Simulation summary

When a C atom (bonded to 3 H and N; one of 2 alike) of intact adsorbed SiH3(NMe2) on HfO2(-111) (monoclinic, hydroxylated, 2.3 terminal OH nm⁻² + 2.3 bridging OH nm⁻²) (coverage 0.76 per nm²) is calculated with HSE06 ΔSCF on r2SCAN+rVV10 geometries (remark: not checked against measurements), the core-level C 1s binding-energy shift (relative to C bonded to 3 H and N in gaseous SiH3(NMe2)) is -1.64 eV.